- ZrTiSi2N4O2 (P1), 2 + 2 superlattice: GGA-PBEsol enthalpy of formation -1.83 eV/atom
- Ti2V2Si3Pd (Pmmm, #47): GGA-PBEsol enthalpy of formation -0.54 eV/atom
- ZnCdO2 (Cm): MACE-MPA-0 (machine-learned potential) enthalpy of formation -1.33 eV/atom
- Fe2NiPtB4 (Pm, #6), 1 + 1 superlattice: SCAN (remark: doubtful: it includes the strain energy of another functional's geometry) enthalpy of formation -0.17 eV/atom
- ordered Hf0.5Zr0.5H2 (R-3m, #166): r2SCAN meta-GGA enthalpy of formation -0.58 eV/atom
- ordered LaBr1.5Cl1.5 (P-6, #174), 1 + 1 superlattice: MS2 enthalpy of formation -2.39 eV/atom
- Hf2Zn (I4/mmm): PET-OMat-S (machine-learned potential) enthalpy of formation -0.18 eV/atom
- Sc2Ta2AuAg (Cm, #8): r2SCAN meta-GGA (remark: doubtful: it includes the strain energy of another functional's geometry) enthalpy of formation -0.09 eV/atom
- VCrMo2N4 (P-3m1), 2 + 2 superlattice: MACE-MPA-0 (machine-learned potential) enthalpy of formation -0.56 eV/atom
- MoTaS4 (P-6m2, #187): PBE+D3(BJ) enthalpy of formation -1.09 eV/atom
- CoRuO3 (R3c, #161): GGA-PBE (remark: not the ground state) enthalpy of formation -0.81 eV/atom
- Hf2SnSiO8 (Pc, #7), 2 + 2 superlattice: PW91 (remark: doubtful: it includes the strain energy of another functional's geometry) enthalpy of formation -2.82 eV/atom
- BaSrZrSnO6 (Pmmm, #47), 1 + 1 superlattice: GGA-PBE enthalpy of formation -2.75 eV/atom
- Al6SnAu (P4/mmm, #123), 1 + 1 superlattice: PET-OMat-S (machine-learned potential) enthalpy of formation 0.01 eV/atom
- CeYCu2Zn2P4 (Pm, #6), 1 + 1 superlattice: PET-OMat-S (machine-learned potential) enthalpy of formation -0.77 eV/atom
- Na2BiSbS3Te (Cm, #8), 1 + 1 superlattice: DFT-LDA enthalpy of formation -0.68 eV/atom
- BiScO3 (P6_3/mmc, #194): GGA-PBE enthalpy of formation -2.30 eV/atom
- Au2AgIn (Pmm2, #25): WC enthalpy of formation -0.14 eV/atom
- Au3CuSn4 (P2/m, #10): PET-OMAD-S (machine-learned potential) enthalpy of formation -0.17 eV/atom
- MgZnHgTe3 (Imm2): GGA-PBEsol enthalpy of formation -0.43 eV/atom
- Ba2F2BrCl (P2_1/m, #11), 2 + 2 superlattice: PET-MAD-S 1.6 (machine-learned potential) enthalpy of formation -3.59 eV/atom
- ordered PdGe0.5Si0.5 (Pmn2_1, #31): DFT-LDA (remark: doubtful: it includes the strain energy of another functional's geometry) enthalpy of formation -0.57 eV/atom
- Ru2IrCo (I4/mmm): r2SCAN meta-GGA (remark: doubtful: it includes the strain energy of another functional's geometry) enthalpy of formation 0.15 eV/atom
- ZnSnSe2 (Pm, #6): GGA-PBEsol enthalpy of formation -0.42 eV/atom
- Ti4CN (I-4m2, #119): GGA-PBEsol enthalpy of formation -1.05 eV/atom
- HfNbVTiSi8 (Cm, #8), 1 + 1 superlattice: GGA-PBE (remark: doubtful: it includes the strain energy of another functional's geometry) enthalpy of formation -0.42 eV/atom
- CrFeCN (P3m1), 1 + 1 superlattice: BLYP (remark: doubtful: it includes the strain energy of another functional's geometry) enthalpy of formation -0.08 eV/atom
- CdHg2STe2 (P3m1): PET-MAD-S 1.6 (machine-learned potential) enthalpy of formation -0.35 eV/atom
- PdPtGeSi (Pm, #6), 2 + 2 superlattice: r2SCAN meta-GGA enthalpy of formation -0.52 eV/atom
- HfZrTi2Si2Ge2 (Pm, #6), 2 + 2 superlattice: PET-OMAD-S (machine-learned potential) enthalpy of formation -0.82 eV/atom
- CdHg2Zn3Se6 (Cm): MACE-MPA-0 (machine-learned potential) enthalpy of formation -0.51 eV/atom